Computed values

| crystal | symmetry | system | functional | remark | formation energy [eV] |
|---|---|---|---|---|---|
| Pt$_9$Sn$_2$Bi | P4/mmm, no. 123 | neutral platinum vacancy (site 1 of 4), 24-atom simulation cell, with respect to the elemental phases | DFT (PBEsol) | - | 0.36 |
| GaAlBN3 | Cmc21 | neutral N interstitial, 24-atom cell, from the pure elements | rSCAN | doubtful: it includes the strain energy of another functional's geometry | 2.61 |
| Sr$_2$CaPt$_8$Pd | C2/m, no. 12 | neutral platinum vacancy (6-fold site), 36-atom simulation cell, with respect to the elemental phases | MACE-MPA-0 (machine-learned potential) | - | 0.82 |
| IrNi$_3$Si$_4$ | R3, no. 146 | neutral iridium vacancy, 32-atom simulation cell, with respect to the elemental phases | r2SCAN meta-GGA | - | 2.04 |
| LaRh$_6$Se$_8$ | R-3, no. 148 | neutral carbon interstitial, 30-atom simulation cell, with respect to the elemental phases | MACE-MPA-0 (machine-learned potential) | - | 2.39 |
| Hf$_3$Au$_2$Al | Fd-3m, no. 227 | neutral gold-on-aluminum antisite defect, 24-atom simulation cell, with respect to the elemental phases | r2SCAN+SOC | - | 0.87 |
| Y2IrNiAl | Imm2, no. 44 | neutral vacant Ni site, 30-atom supercell, referenced to the pure elements | BEEF-vdW | doubtful: it includes the strain energy of another functional's geometry | 1.72 |
| Ca$_4$Sb$_2$S | I-42d, no. 122 | neutral hydrogen interstitial, 28-atom simulation cell, with respect to the elemental phases | BLYP | doubtful: it includes the strain energy of another functional's geometry | 0.46 |
| Y$_3$Sc$_2$InN$_6$ | P4mm, no. 99 | neutral scandium-on-yttrium antisite defect (site 1 of 3), 48-atom simulation cell, with respect to the elemental phases | HSE06 hybrid DFT | doubtful: it includes the strain energy of another functional's geometry | -0.34 |
| Rb$_2$CdSnTe$_4$ | I-42m, no. 121 | neutral fluorine interstitial, 32-atom simulation cell, with respect to the elemental phases | SevenNet-0 (machine-learned potential) | - | -2.54 |
| CaYPt$_4$In$_2$ | P-6m2, no. 187 | neutral calcium self-interstitial, 32-atom simulation cell, with respect to the elemental phases | r2SCAN meta-GGA | - | 0.60 |
| InGa6P5As2 | R3m | neutral Ga vacancy (site 1 of 6), 42-atom cell, from the pure elements | DFT-LDA | doubtful: it includes the strain energy of another functional's geometry | 4.39 |
| Ca$_2$Pd$_3$Si | R-3m, no. 166 | neutral palladium vacancy, 24-atom simulation cell, with respect to the elemental phases | HSE06 hybrid DFT | doubtful: it includes the strain energy of another functional's geometry | 2.16 |
| IrMnO4 | I41md | neutral O interstitial, 24-atom cell, from the pure elements | r2SCAN meta-GGA | - | 3.12 |
| ordered Sn$_{0.25}$Ge$_{0.3125}$Si$_{0.4375}$ | P3m1, no. 156 | neutral germanium vacancy (site 5 of 5), 48-atom simulation cell, with respect to the elemental phases | TM | doubtful: it includes the strain energy of another functional's geometry | 1.05 |
| ordered NbAs$_{0.125}$P$_{0.875}$ | P1, no. 1 | neutral oxygen interstitial, 32-atom simulation cell, with respect to the elemental phases | r2SCAN meta-GGA | - | -1.48 |